{"compound": "monoclinic HfO₂", "space_group": "P2₁/c", "system": "Ba–Ta complex (Ba_Hf–Ta_Hf), most stable geometry for each charge state", "method": "DD-r2SCAN", "remark": "not checked against measurements", "(2−/−) thermodynamic transition level above the valence band edge [eV]": 5.41, "d(E_T − E_V)/dp, -1/-2 level [meV/GPa]": 9, "pressure coefficient of the (-1/-2) transition level relative to the conduction band, as depth below the CBM [meV/GPa]": -2}
{"compound": "tetragonal (P42/nmc) Hf0.5Zr0.5O2 with Sr on 6.25% of the cation sites and W on 6.25% of the cation sites", "system": "stress-free, one quasi-random Hf14Zr14Sr2W2O64 cell", "method": "HSE06", "remark": "not checked against measurements; the tetragonal cell is distorted, and is tetragonal only on average", "min(a_pc, b_pc, c_pc) [angstrom]": 5.089, "second-longest pseudocubic lattice parameter [angstrom]": 5.115, "longest pseudocubic lattice parameter [angstrom]": 5.338}
{"compound": "La on Mo's site in free-standing monolayer 2H-MoSe2", "method": "dielectric-dependent range-separated hybrid r2SCAN", "remark": "such values missed their lab check", "(−/0) thermodynamic transition level above the valence band edge [eV]": 1.22, "(−/0) thermodynamic transition level below the conduction band edge [eV]": 1.21, "CTL (0/-1) w.r.t. vacuum [eV]": -4.76, "(2−/−) thermodynamic transition level above the valence band edge [eV]": 1.99, "(2−/−) thermodynamic transition level below the conduction band edge [eV]": 0.44, "CTL (-1/-2) w.r.t. vacuum [eV]": -3.99}
{"compound": "bare monoclinic-phase ZrO₂ (1̄11) substrate", "system": "F atom (bonded to Cl) of intact adsorbed ClF3, adsorbed at an areal density of 0.75/nm²", "method": "r2SCAN ΔSCF on r2SCAN+rVV10 geometries", "remark": "its lab check passed, but had no case like this; at best metastable, as a reacted form is lower; less sure, as electrons probably drifted into a level that the hole pulls down", "F 1s binding energy (referenced to the vacuum level of the adsorbate-free surface, calibrated to one measured line) [eV]": 689.27}
{"compound": "α-BeO", "system": "F substitutional on O, charge -1, atom: O with 3 Be at 1.57 Å, 5.1 Å from the defect", "method": "HSE06 ΔSCF on r2SCAN geometries", "remark": "such values missed their lab check", "O 1s core-level shift relative to the perfect crystal [eV]": -1.74}
{"compound": "Ge(110) terminated with one H per outermost Ge atom", "system": "etch step Br2(g) → Br (held as an anion, near the surface but with no covalent bond to it) + Br (on the site's own Ge and its neighbour Ge), with the surface's Ge-Ge parted (the first reaction of Br2 near the Ge-Ge back bond of (*Ge)(*GeH)2GeBr), cell area 1.36 nm²", "method": "transition-state theory on rev-vdW-DF2//r2SCAN+rVV10", "remark": "r2SCAN+rVV10 missed its lab check on barriers; a lower path may exist; another bond may react more easily", "base-10 logarithm of the forward rate per unoccupied site in s⁻¹, from the gas at 1 Torr, 25 °C": -3.5, "base-10 logarithm of the forward rate per unoccupied site in s⁻¹, from the gas at 1 Torr, 250 °C": -1.1, "base-10 logarithm of the forward rate per unoccupied site in s⁻¹, from the gas at 1 Torr, 600 °C": 0.2, "log10 of the rate coefficient in s⁻¹ for crossing the activation barrier from the adsorbed state, 25 °C": 1.0, "log10 of the rate coefficient in s⁻¹ for crossing the activation barrier from the adsorbed state, 250 °C": 5.9, "log10 of the rate coefficient in s⁻¹ for crossing the activation barrier from the adsorbed state, 600 °C": 8.5}
{"compound": "freestanding ZnO thin film with (110) surfaces and 10 cation layers derived from the Fm-3m rocksalt structure", "system": "(2×2) cell, 3 H₂O(ads)/51 Å² on each side", "method": "r2SCAN+rVV10", "remark": "not checked against measurements", "effective coordination number in cation layer 1 from the surface, averaged over both faces": 4.4, "effective coordination number in cation layer 2 from the surface, averaged over both faces": 5.8, "effective coordination number in cation layer 3 from the surface, averaged over both faces": 6.0, "effective coordination number in cation layer 4 from the surface, averaged over both faces": 6.0, "effective coordination number in cation layer 5 from the surface, averaged over both faces": 6.0}
{"compound": "bare monoclinic WO3(001)", "system": "ordered monolayer of C6H6O (R-OH → RO* + H*, R = phenyl, H* on a surface anion), 3.69 molecules per nm², 2 per cell", "method": "rev-vdW-DF2", "remark": "not checked against measurements; protons moved, so the layer isn't quite the equation's product", "reaction energy per molecule relative to the uncoated surface and gas-phase molecules (negative = favorable) [eV]": -1.29, "ΔE_rxn per unit area (vs uncoated surface + gas, negative if exothermic) [eV/nm²]": -4.7}